First-principles data

With r2SCAN meta-GGA, we obtain for the (110) surface of La2Rh3Al9 [Cmcm] (ending in Al over LaRh2Al5) a tensile surface stress averaged over directions of 2.2 N/m.
Calculations on the (2 0 1) surface of chromium boride (Cr3B2) [P4/mbm, No. 127] (terminated by B over Cr) with r2SCAN meta-GGA yield a tensile surface stress averaged over directions of 0.7 N/m.